Q: What does r2SCAN meta-GGA give for HgCs2ClBr3 in Immm, orthorhombic (+1% (100) biaxial strain)?
A: The total energy per atom referenced to zero strain is 0.741 meV/atom and the average of the two in-plane principal stresses (tension taken as positive) is 0.297 GPa.